Simulation summary

With GFN1-xTB (tight binding), we obtain for Ga3AlIn2As4P2 [Cm, No. 8] an E_mix (ref. InAl2As2P and InGa2As2P, both P3m1) of -21.68 meV/atom.